Computed values

O_i near the a-HfO₂/a-In₃GaZn₂O₈ interface, host a-In₃GaZn₂O₈, depth from interface 2: 5.4 Å, bonded neighbors: 2 O at q = +2, 2 In and 1 Zn at q = -2 by HSE06 hybrid DFT (remark: one site in one model; a metastable level; the glass itself may hold the carrier; its depth differs with its charge; this method missed its lab check) => defect level (+1/0) above E_V of a-HfO₂ 0.80 eV, trap depth below the conduction band of amorphous HfO₂, +1/0 transition 4.75 eV